compound	space group	system	method	result
BP with 40% BAs, doped with 10^17.15 cm⁻³ Be, grown at 900 °C with anion share 0 and 10^−3 bar of hydrogen, annealed at 575 °C	-	-	VASP (PBEsol with hybrid band edges)	log₁₀ of the hole density in cm⁻³ 17.08; EA − EV 0.0665 eV; supersaturation expressed as a chemical potential difference -0.678 eV
GaO(OH)	Cmc21	-	r2SCAN meta-GGA	donor level depth EC − ED (hydrogenic model) 71.52 meV; hydrogenic donor radius 10.9 Å; static permittivity εs in the screened Coulomb potential of a point charge 9.2
TiNb	Pm-3m	-	r2SCAN meta-GGA	net magnetic moment μ 0.00 Bohr magnetons per atom
CaAlB3O7	Cmme	neutral B vacancy	r2SCAN meta-GGA	change in net spin moment caused by a single vacancy 1 Bohr magnetons
CaYCuCl6	P312	-	r2SCAN+rVV10	net magnetic moment μ 0.00 Bohr magnetons per atom
Tl8Si3Te4Se6 (11-1) surface	C2	-	HSE06, with the vacuum from r2SCAN+rVV10	IP (HSE06) 4.79 eV; HSE06 electron affinity 3.24 eV
Np3Ge5Si2	Cmmm	-	r2SCAN meta-GGA	maximum magnetic moment on an individual atom 3.48 Bohr magnetons; spontaneous magnetization 0.00 T; magnitude of the spin polarisation P at the Fermi energy 0.0 %; energy of the lowest non-ferromagnetic order relative to the ferromagnetic state -84 meV per magnetic atom
Cu3Au-type Pd3Pb (111) surface	-	-	DFT (PBE)	work function Φ 4.52 eV
Hf3Rh4Hg2 (001) surface	I4/mmm	-	r2SCAN+rVV10	specific surface energy 0.82 J/m^2
fluorite-type PtIn2 (111) surface	-	-	r2SCAN+rVV10	specific surface energy 1.08 J/m^2
Nb2TeSe2O13	C2	-	HSE06+D3	net magnetic moment μ 0.00 Bohr magnetons per atom
NiPdGe2 (001) surface	Pmn21	-	learned potential, on a structure that it relaxed and DFT didn't	H adsorption energy from a machine-learned potential (structure relaxed with the same potential) -0.28 eV; MLIP adsorption energy of CO (MLIP-relaxed structure) -0.94 eV; hydrogen adsorption energy minus CO adsorption energy, relaxed and evaluated with a machine-learning interatomic potential 0.66 eV
Ca2TiS4	Cmmm	-	DFT (PBEsol)	V/N 23.2 Å³/atom
TiSiSe	Pnma	-	HSE06 hybrid DFT	calculated band gap 0.00 eV
Ga4As3P with a thickness of 1.15 µm and a doping concentration of 1 × 10¹⁵ cm⁻³	-	-	VASP (PBE)	breakdown voltage (BV) 34.0 V; log10 tunneling leakage at breakdown -2.69 A/cm²; electron drift velocity at the breakdown field 0.587 10⁷ cm/s; field at which the hole impact ionization coefficient reaches 10⁴ cm⁻¹ 0.282 MV/cm
SiO2: α-quartz with 1 C, 1 Na and 1 O added, in charge state +1, structure 101113	-	-	our DFT code (PBEsol)	relative energy (starting structure = 0) 0.78 eV